Computed values

PET-OMAD-S (machine-learned potential) gives Mo₃Si₅C₈ (space group P3m1) a mean atomic volume of 11 Å³ per atom. revPBE predicts that a 2D form of Ga₂SeS (+2% biaxial strain in its plane) (remark: doubtful) has a valence band maximum below the vacuum level of 6.1 eV.